{"compound": "YRh₂Sn", "space_group": "I4/mmm, No. 139", "system": "aluminum-on-tin substitution, on 1 of 8 sublattice sites", "method": "r2SCAN+SOC", "density of states within about 0.4 eV of the Fermi level [states/eV per atom]": 0.408}
{"compound": "MnIrCoAl", "space_group": "F4̄3m, No. 216", "system": "neutral iridium vacancy, simulation box of 32 atoms", "method": "DFT-PBEsol", "density of states within about 0.4 eV of the Fermi level [states/eV per atom]": 0.698, "spin polarisation near the Fermi level [%]": 65.19, "net spin moment of the cell [μB]": 29.25, "largest spin moment on one atom [μB]": 3.018}
{"compound": "Ta₂RhC", "space_group": "R3̄m, No. 166", "method": "HSE12", "density of states within about 0.4 eV of the Fermi level [states/eV per atom]": 0.336}
{"compound": "MgScNb₂N₄", "space_group": "P2/m, No. 10", "system": "oxygen-on-nitrogen substitution (next to 2 Mg, 3 Nb and 1 Sc), on 1 of 16 sublattice sites", "method": "DFT-PBEsol", "remark": "doubtful: the cells may differ in a second way, such as a distortion that only some of them made, so their differences needn't come from the stated change", "density of states within about 0.4 eV of the Fermi level [states/eV per atom]": 0.241}